DFT results

Formula & Space group & System & Theory & Result & lab value \\
\hline
ZnGeO3 & R-3 & on the lattice of ZnSnO3 & PBE & average nearest-neighbor distance ⟨d_NN⟩ 2.013 angstrom; mean distance d_avg of the 6 nearest atoms from the Ge site 2.005 angstrom & - \\
YNbO4 & P-4m2, no. 115 & P = 5 GPa & r²SCAN & cell parameter a 3.547 angstrom; unit-cell edge length c 5.324 angstrom; volumetric mass density 6.093 g/cc; average nearest-neighbor distance ⟨d_NN⟩ 2.089 angstrom; shortest bond length from Nb to its first coordination sphere 2.015 angstrom; first-shell Nb bond distance (max.) 2.015 angstrom & YNbO4 (C2/c) at ambient pressure: density = 5.52 g/cm³ \\